Computed values

Q: What does PBE0-D3(BJ) on r²SCAN+rVV10 geometries give for one triplet O2 molecule in HfSiO₄ with an amorphous structure (at the minimum-energy site of one simulation cell, centre 2.68 Å from the closest atom of the guest-free glass, closest contact O···O = 2.68 Å) (remark: not checked against measurements; a learned potential made the glass; the search can miss sites where the gas takes an electron or reacts)?
A: The gas insertion energy E_ins (w.r.t. the free gas, negative for binding) is 0.00 eV.

Task: estimate the r²SCAN ΔSCF on r²SCAN+rVV10 geometries result for an O atom (bonded to C and Al, and to Si of the surface) of intact adsorbed AlMe2(OiPr) on a-SiO₂ (4.1 Si-CH₃/nm²) (adsorbed at an areal density of 0.69/nm²) (remark: its lab check passed, but had no case like this; one small patch, and a learned potential made the glass).
Answer: O 1s binding energy (referenced to the vacuum level of the adsorbate-free surface, calibrated to one measured line) 537.95 eV, E_B(O 1s) − E_B(substrate O 1s) 0.62 eV, initial-state contribution to the O 1s core-level shift relative to the substrate peak 0.96 eV and final-state component of the O 1s CLS (referenced to the substrate line) -0.34 eV

Q: What does r²SCAN give for an O atom (neighbours Zn at 1.98 Å (which has 5 O), In at 2.06 Å (5 O), In at 2.18 Å (5 O); 3.78 Å from the defect) at an O vacancy holding one H (charge -1; as H on metal; the missing O was bonded to 3 In; nearest metals In at 1.5 Å, In at 2.2 Å, Ga at 2.5 Å, In at 2.7 Å and In at 3.5 Å) in amorphous indium gallium zinc oxide with an atomic ratio of In:Ga:Zn = 3:1:2 (remark: not checked against measurements; a learned potential made the glass; it may ionize in a larger cell; metals trap two of the electrons, and in HSE06 such forms are almost never as stable as charge +1; includes a lasting rearrangement of the glass; without the cell's charged background, about 0.2 eV higher per unit of positive charge; with the core hole its sign may differ)?
A: The initial-state O 1s core-level shift (CLS) from the mean O binding energy in the defect-free film is -0.70 eV and the initial-state oxygen 1s core-electron binding energy minus that of the same atom without the defect is -0.62 eV.

Q: What does r²SCAN+rVV10 give for the reaction SiH3Cl(g) → SiH3* + Cl* (dissociative adsorption; SiH3 goes to the C atom and Cl to the Si atom) at an atom of a step's edge and a top atom bonded to it (bare C and bare Si) on otherwise hydrogen-covered (0001) face of 4H-SiC with bilayer steps (surface supercell of 2.62 nm²) (remark: this method missed its lab check on barriers; no saddle was found; the barrier from the intact adsorbed state is unknown)?
A: The ΔE‡ (from the start of the path) is 0.00 eV.

Q: What does optB88-vdW//rev-vdW-DF2 give for the (0001) surface of Ru [P6₃/mmc] (remark: not checked against measurements)?
A: The electron work function is 5.27 eV.
In the lab, Ru (hcp, P63/mmc) shows a work function of 5.4 eV (single crystal, (0001) face).

Task: estimate the r²SCAN-D4//ωB97X-D3(BJ) result for the gas-phase dissociative ionization e⁻ + SrF2 → SrF⁺ + F + 2 e⁻ (remark: not checked against measurements).
Answer: thermochemical reaction threshold ΔE(0 K) 11.20 eV

Q: What does r²SCAN with semicore states give for an O atom (bonded to 1 In, 1 Ga and 1 Zn at 1.84 to 2.12 Å) in glassy InGaZnO₄ (pristine, quenched model 6) (remark: such values missed their lab check; a learned potential made the glass)?
A: The ¹⁷O quadrupole coupling constant (C_Q) is 3.96 MHz.

Task: estimate the r²SCAN result for wurtzite-type GaN with magnesium substituted on 12.5% and titanium on 12.5% of the cation sites (no applied stress, one SQS realization with cell contents Ga₃₆Mg₆Ti₆N₄₈, uniformly poled (one domain)) (remark: not checked against measurements).
Answer: stiffness tensor element c11 314 GPa, stiffness tensor element c12 131 GPa, stiffness tensor element c13 105 GPa, stiffness tensor element c33 309 GPa and stiffness tensor element c44 85 GPa

Task: estimate the transition-state theory on rev-vdW-DF2//r²SCAN+rVV10 result for the reaction RuO4 → RuO4* (in which the surface's Si-N bond parts) at a full inhibitor layer of 2,2,6,6-tetramethyl-3,5-heptanedione (enol) (bound by Hthd + NH2* → C11H19O2* + NH3; 1.7 per nm²) on non-crystalline Si₃N₄ with 4.3 surface NH₂ and 4.3 surface NH per square nanometer (surface cell area 1.16 nm², p = 10 Pa) (remark: not checked against measurements; a structure isn't fully relaxed; from a constrained structure, not a true saddle; its edge-sharing tetrahedra may be unusually reactive; its electronic state is in doubt; one patch of a glass that a learned potential made; other bonds change too; the final products' energy is unknown; the slab has a lower form; with estimated vibrations).
Answer: log10 of the net turnover frequency in s⁻¹ at 150 °C, neglecting competing reactions -40.4, log10 of the net turnover frequency in s⁻¹ at 250 °C, neglecting competing reactions -32.5 and log10 of the net turnover frequency in s⁻¹ at 350 °C, neglecting competing reactions -27.1

Task: estimate the rev-vdW-DF2 result for N,N'-dimethylacetamidinate transfer from adsorbed Al(N(CH₃)₂)(Me-amd) to the Al/Rh-terminated RhAl(110) surface leaving adsorbed Al(N(CH₃)₂) (Me-amd: N,N'-dimethylacetamidinate).
Answer: Al-N bond length in the transition state (breaking bond) 2.60 angstrom, absolute value of the transition-state imaginary frequency, frozen slab 151 cm⁻¹, Bader charge on the adsorbate in the transition state (net) 0.31 e and zero-point energy contribution to the forward activation barrier -0.02 eV

Q: What does transition-state theory on rev-vdW-DF2//r²SCAN+rVV10 give for the reaction SiH3Cl(g) → SiH2Cl* + H* (dissociative adsorption) at neighbouring atoms of two dimers in one row (bare Si and bare Si) on clean Si(001)-2x1 (surface supercell of 2.36 nm²) (remark: r2SCAN+rVV10 missed its lab check on barriers; the path was followed in a higher electronic state)?
A: The log10 of the reaction rate per free site in s⁻¹ from the gas at 1 Torr and 400 °C is 2.5, the log10 of the reaction rate per free site in s⁻¹ from the gas at 1 Torr and 600 °C is 2.4, the log10 of the reaction rate per free site in s⁻¹ from the gas at 1 Torr and 800 °C is 2.4, the log10 of the reaction rate per free site in s⁻¹ from the gas at 1 Torr and 1000 °C is 2.5, the common logarithm of the rate constant in s⁻¹ for the adsorbed reactant to cross the barrier at 400 °C is 10.5 and the common logarithm of the rate constant in s⁻¹ for the adsorbed reactant to cross the barrier at 600 °C is 10.9.

Task: estimate the HSE06 on r²SCAN geometries result for an O atom (bonded to 2 In and 2 Zn; 3.06 Å from the defect) at interstitial H (charge -1; as H on metal; nearest metals Zn at 1.7 Å, Zn at 1.7 Å, Zn at 2.7 Å, In at 2.9 Å and Zn at 3.0 Å) in amorphous indium gallium zinc oxide with an atomic ratio of In:Ga:Zn = 1:1:2 (remark: such values missed their lab check; a learned potential made the glass; usually not the lowest form at this charge).
Answer: ¹⁷O quadrupole coupling constant (C_Q) -3.71 MHz

Task: estimate the HISS result for Va_O in ZrHfO₄ [Pc] (on the O sublattice with 2 Hf and 1 Zr neighbours, average bond length 2.11 Å, total magnetization 0 μB for q = +2 and 1 μB for q = +1).
Answer: ΔQ (+2/+1) 3.47 amu^½ Å and largest shift in atomic position between the relaxed +2 and +1 charge states 0.20 angstrom

Q: What does PBEsol ΔSCF on r²SCAN+rVV10 geometries give for a C atom (in C4H12NSi; bonded to 2 H, N and C; one of 2 alike) of the adsorbed product of the step O-H* + SiH2(NEt2)2 → O-SiH2(NEt2)* + HNEt2 on hydroxylated (0001) surface of α-Al₂O₃ with a bridging OH density of 15.3 nm⁻² (adsorbed at an areal density of 0.73/nm²) (remark: its lab check passed, but had no case like this; the product may have lower forms)?
A: The C 1s binding energy (referenced to the vacuum level of the adsorbate-free surface, calibrated to one measured line) is 290.13 eV.

Q: What does LAK on r²SCAN geometries give for an O atom (bonded to 1 In and 2 Zn; 2.62 Å from the defect) at interstitial H (charge -1; as a hydroxyl; nearest metals Zn at 2.2 Å, In at 2.4 Å, In at 2.6 Å, Ga at 2.7 Å and Zn at 3.2 Å) in amorphous indium gallium zinc oxide with an atomic ratio of In:Ga:Zn = 4:1:1 (remark: such values missed their lab check; a learned potential made the glass; the structure isn't a minimum in HSE06; metals trap two of the electrons, and in HSE06 such forms are almost never as stable as charge +1; includes a lasting rearrangement of the glass)?
A: The ¹⁷O quadrupole coupling constant (C_Q) is 4.39 MHz.

Task: estimate the r²SCAN result for the Σ5 (001) twist grain boundary in CsCl-type RuAl (remark: not checked against measurements; a lower structure may exist).
Answer: grain-boundary energy γ_GB 1.661 J/m² and interfacial excess volume per unit area 0.30 angstrom

Task: estimate the LC-ωPBE result for a near-interface Si dangling bond with three C back-bonds at Al₂O₃/4H-SiC(0001) (0.8 Å into the 4H-SiC from interface 1, the Si face, (0001), of 4H-SiC against Al2O3, total charge 0, reaction: Si• + H2O → Si-OH + H) (remark: one path at one site in one model; an end point may not be fully relaxed; not checked against measurements).
Answer: ΔE_IS vs. DB⁰ + H₂O(g) 0.05 eV

Task: estimate the ωB97X-D3(BJ) result for the transition state of the gas-phase reaction Al(CH3CH(CH3)O)(CH3)2 + Si(OH)3(Si(OH)3) → Al(Si(OH)3)(CH3)2 + Si(OH)3(OCH(CH3)2) (singlet path, step 2 of 2; second reactant: a molecular model of an oxygen vacancy, which is an Si-Si bond; surface modeled: silica) (remark: another of the model's groups binds in the highest saddle, which may lie too low).
Answer: magnitude of ν_imag 131 cm⁻¹, aluminum–oxygen interatomic distance for the additional bond joining the reactants 2.00 angstrom, Mayer bond order of the extra aluminum–oxygen bond connecting the two reactant fragments 0.48 and Σq_Hirshfeld (atoms of reactant 1) 0.00 e

Task: estimate the LAK on r²SCAN geometries result for an O atom (bonded to 4 Zn; 2.95 Å from the defect) at an O vacancy holding one H (charge +1; as H on metal; the missing O was bonded to 1 In and 3 Zn; nearest metals Zn at 1.9 Å, Zn at 2.0 Å, In at 2.4 Å, Zn at 2.8 Å and Zn at 3.1 Å) in amorphous In-Zn mixed oxide with a molar In-to-Zn ratio of 1:5 (remark: such values missed their lab check; a learned potential made the glass).
Answer: ¹⁷O quadrupole coupling constant (C_Q) 1.97 MHz

Task: estimate the ωB97X-D3(BJ) result for gaseous SiHF(OSiH3)2.
Answer: μ_tot 1.44 D

Q: What does HSE06 on r²SCAN+rVV10 geometries give for w-Al₀.₇₅Sc₀.₂₅N:Gd with Gd at 16.7% of cation sites (unstressed, one Al₂₈Sc₁₂Gd₈N₄₈ SQS, +P to −P along the lowest unconstrained path located, 48 f.u. switched) (remark: not checked against measurements)?
A: The ferroelectric switching barrier is 43.6 meV per formula unit.

Task: estimate the r²SCAN+rVV10 result for a free-standing wurtzite (P6_3mc) GaN(112̄0) slab with 10 cation layers (both in-plane lattice parameters strained by -2%, bare faces) (remark: not checked against measurements).
Answer: ⟨d_M–N⟩ for surface μ_3-N 1.87 angstrom and mean Bader charge q_B of μ_3-N at the surface -1.53 e

Q: What does r²SCAN give for an extra aluminum atom in a borosilicate glass with four B to 15 Si atoms (0 charge state, average over supercells) (remark: the glass is a bond-switching model)?
A: The Bader charge of aluminum (Al) at the beginning of the diffusion hop is 2.21 e, the total magnetic moment in the initial state of migration is 1 μB, the Al nearest-neighbor distance before migration is 1.70 angstrom and the strain energy of the glass in the initial state of migration is 9.86 eV.

Q: What does transition-state theory on PBE0-D3(BJ) give for the gas-phase reaction Sn(NiPr2)4 → Sn(NHiPr)(NiPr2)3 + propene (remark: not checked against measurements)?
A: The log10 of the high-pressure-limit rate constant in s⁻¹ at 200 °C is -14.9, the log10 of the high-pressure-limit rate constant in s⁻¹ at 300 °C is -9.9 and the log10 of the high-pressure-limit rate constant in s⁻¹ at 400 °C is -6.5.